DFT results

Compound, Space group, Case, Theory, Directionally averaged hole effective mass (harmonic mean) [m_e]
ordered In0.25Ga0.75Te0.375Se0.625, P3m1, under an applied pressure of 0.5 GPa, PBE+D3(BJ), 0.110